Computed values

Calculations on Rb2TlAgF6 (Fm-3m) with HSE06 yield a volume per atom of 19 Å3/atom.

With r2SCAN+D4, we obtain for GeF₂·H₂O (P2₁) a magnetic moment of 0.0 μB per atom.

Calculations on V₆FeIr (Pm-3) with r2SCAN yield a calculated band gap of 0.0 eV.

With a calculation of effective masses (r2SCAN on HSE06's structure, without spin-orbit coupling), we obtain for ZnAlSbSe (Pmm2) a minimum eigenvalue of the hole effective-mass tensor of 0.12 m0, an energy separation between the highest and second-highest valence bands at the VBM k-point of 0.65 eV, a smallest vertical gap to the next band up among states near the conduction band edge of 0.69 eV, a smallest separation ΔE_min to the next band for near-edge hole states of 0.47 eV and a larger of mean me* and mean mh* at the r²SCAN level of 0.30 m0.

With LDA, we obtain for SrHgOSe (R3m) a magnetic moment of 0.0 μB per atom.

Calculations on Li3MgF2 (R-3m) with r2SCAN+rVV10 yield a hyperbolic bandwidth of 3.24 eV, a CIELAB chroma of 2, a CIELAB lightness of 79, a CIELAB a* of 1, a CIE b* of -2 and a lowest plasma energy Ep over electric-field directions of 0.98 eV.

Calculations on KB₂PO₆ (Pna2₁) with r2SCAN+rVV10 yield a volume per atom of 13 Å3/atom.

With linear response in r2SCAN, we obtain for Ti₂InN (P6₃/mmc) an electron-phonon mass enhancement parameter λ of 0.44.

With r2SCAN, we obtain for Sr2GaSn (Amm2) (wavelength: 633, thickness: 10) a CIELAB chroma of 2, an α_sol (flat surface) of 56 %, a visible light transmittance of a film 10 nm thick of 28 %, a hyperbolic bandwidth of 0.36 eV and a polarization contrast in reflectance at 633 nm of 26 points.

Calculations on ScHfSb (P4/nmm) with r2SCAN yield a D_calc of 8.37 g/cm³, an atomization energy per atom of 5.07 eV atom⁻¹ and a DOS at EF of 0.821 per eV per atom.

With AMSET without the carriers' screening of phonons (r2SCAN's bands fitted to HSE06's, with spin-orbit coupling), we obtain for sulvanite-type copper vanadium telluride (temperature: 300, bands: hse06, carriers: electrons, doping: 19) a μe (AMSET, 300 K) of 91 cm²/Vs, an AMSET electron mobility along the second-best axis at 300 K of 91 cm²/Vs, a ratio of POP to total scattering rate for electrons in the pristine crystal at T = 300 K of 93 %, a polar optical phonon scattering rate of electrons in the pure crystal at 300 K of 18.2 per ps, an AMSET carrier mobility at an n-type doping level of 10¹⁹ cm⁻³ and T = 300 K of 50 cm²/Vs and an AMSET n-type conductivity at 300 K for n = 10¹⁹ cm⁻³ of 80 S/cm.

Calculations on ZnCN2 (I-4m2) with r2SCAN yield a highest zone-centre vibrational wavenumber excluding the longitudinal-optical (LO) shift of 2102 cm-1, a dominant Raman peak position (120–400 cm⁻¹ window) of 386 cm-1, a scattering efficiency S of the strongest band at Raman shifts from 120 to 400 cm⁻¹ of 16.2 10⁻⁹ per cm and steradian, a total Raman dS/dΩ (non-LO modes, 120–400 cm⁻¹) of 30.0 10⁻⁹ per cm and steradian and an area of the most intense Raman band in the 120–400 cm⁻¹ range as a percentage of the full-spectrum area of 5 %.

With crystal optics for second-harmonic generation (r2SCAN's bands, shifted to HSE06's gap), we obtain for KCd₂AlO₄ (I-42m) (wavelength: 1064) a birefringent walk-off at the best phase-matching orientation for a 1064 nm pump of 2.2 °, a 1064 nm birefringence of 0.084 and a shortest phase-matching SHG output wavelength of 483 nm.

Calculations on Hg₂As₃I (C2/c) with HSE06 yield a calculated minimum direct energy gap of 1.47 eV.

Calculations on CdSb₂Po₂Br₄ (P3m1) with the learned potential PET-MAD, at its own relaxed structure and not DFT's yield a volume after relaxation with a machine learning potential of 34.27 Å3/atom and a formation energy from a machine learning potential at its own optimized geometries of -0.560 eV atom⁻¹.

Calculations on cadmium metaarsenate (P-31m) (temperature: 300) with Boltzmann equation in PET-MAD, on a structure that the potential relaxed and DFT didn't yield an average κL at 300 K (MLIP, BTE) of 12.27 W/m-K, a largest principal value of the lattice thermal conductivity tensor at 300 K (machine learning interatomic potential, phonon BTE) of 14.76 W/m-K, a min. principal κL (300 K, BTE, MLIP) of 7.31 W/m-K, a max/min LTC anisotropy at 300 K (MLIP-BTE) of 2.02, a κL,avg (300 K, isotopically pure, BTE, MLIP) of 12.46 W/m-K and a MLIP-BTE average phonon linewidth normalized by frequency at 300 K of 0.9 %.

Calculations on Li2Pb2Te3 (P-3m1) with r2SCAN yield a D_calc of 6.35 g/cm³, a decomposition energy (negative if stable) of 55 meV atom⁻¹ and an atomization energy per atom of 2.97 eV atom⁻¹.

Calculations on molybdenum ditelluride (P6₃/mmc) with r2SCAN yield an average electron effective mass of 0.44 m0.

With PBEsol, we obtain for RhIr3Al4 (P4/mmm) an electrical resistivity due to phonon scattering at 300 K along the least resistive direction of 4.86 μΩ-cm, a resistivity anisotropy ρ_max/ρ_min of 1.01 and a ρ(300 K) for 8 nm × 8 nm wire of 34.4 μΩ-cm.

Calculations on CsCuICl₂ (I4/mcm) with r2SCAN+rVV10 yield a magnetic moment of 0.0 μB per atom.

Calculations on zirconium tetrachloride (Pca2₁) with r2SCAN+rVV10 yield a D_calc of 2.85 g/cm³, a decomposition energy (negative if stable) of -430 meV atom⁻¹ and an atomization energy per atom of 4.41 eV atom⁻¹. Experimentally, ZrCl4 (P2/c) has a cohesive energy of 4.28 eV per atom (heats of formation). Experimentally, ZrCl4 (monoclinic, P2/c) has a density of 2.803 g/cm³ (288 K).

With HSE06, we obtain for potassium tetrachloroiodate (I4/mcm) a calculated minimum direct energy gap of 3.44 eV.

With HSE06+D3, we obtain for LaMg₂I₇ (Cmcm) a volume per atom of 35 Å3/atom.

Calculations on Ti₂ReGa (Fm-3m) with r2SCAN yield a ΔHf of -0.5 eV atom⁻¹.

Calculations on strontium nitride bromide (R-3m) with r2SCAN+rVV10 yield a D_calc of 4.63 g/cm³ and an atomization energy per atom of 4.11 eV atom⁻¹.

Calculations on BaAgO2 (P4/mmm) with r2SCAN yield a ΔHf of -1.6 eV atom⁻¹.

Calculations on Li2SnGeF6 (R3m) with r2SCAN yield a ΔHf of -2.6 eV atom⁻¹.

With PBEsol, we obtain for LiMgAg (I4mm) a magnetic moment of 0.0 μB per atom.

With PBE, we obtain for PdPtAs (P-62m) a ΔHf of -0.2 eV atom⁻¹.

With r2SCAN+rVV10, we obtain for Zn₂AsPSe₆ (R3) a ΔHf of -0.3 eV atom⁻¹.

Calculations on CaMg4Hg (Cmmm) with PBEsol yield a ΔHf of -0.2 eV atom⁻¹.

Calculations on CaTiN₂ (Pmmn) with HSE06 yield a calculated band gap of 1.9 eV.